DFT results

[r²SCAN] a-InGaZnO4 cooled at a rate of 3 × 10¹² K/s, O atom (neighbours Ga at 1.90 Å (which has 4 O), In at 2.20 Å (7 O), In at 2.21 Å (6 O), In at 2.57 Å (6 O); 3.27 Å from the defect) at an O vacancy (charge 0; the missing O was bonded to 2 Ga and 1 Zn; nearest metals Ga at 1.4 Å, Zn at 1.4 Å, Ga at 2.1 Å, Zn at 3.5 Å and Zn at 3.6 Å) (remark: such values missed their lab check; a learned potential made the glass): oxygen-17 quadrupolar coupling C_Q = 1.46 MHz, electric field gradient asymmetry parameter = 0.65